Crystal  Case  Functional  Remark  Result
the gas-phase reaction Rh(thd)(cod) + NH3 → Rh(NH2)(cod) + Hthd  cod: 1,5-cyclooctadiene, thd: 2,2,6,6-tetramethyl-3,5-heptanedionato  PBE0-D3(BJ)  not checked against measurements  enthalpy change of the reaction at 298 K 168.5 kJ mol⁻¹; reaction entropy ΔS_r (298 K, 1 bar) 61 J/(mol K)
vapor-phase ligand metathesis of AlF3 with AlH3 giving AlHF2 and AlH2F  -  PBE0-D3(BJ)//ωB97X-D3(BJ)  not checked against measurements  ΔH of reaction at 298 K -23.1 kJ mol⁻¹
gas-phase reaction Ir(Me-amd)(CO)2 + H2 → IrH(CO)2 + HMe-amd  Me-amd: N,N'-dimethylacetamidinato  CCSD(T)//PBE0-D3(BJ)  not checked against measurements  enthalpy change of the reaction at 298 K 179.3 kJ mol⁻¹
gas-phase reaction P(NHtBu)3 → P(NH2)(NHtBu)2 + Me2C=CH2  -  CCSD(T)//PBE0-D3(BJ)  not checked against measurements  enthalpy change of the reaction at 298 K 64.6 kJ mol⁻¹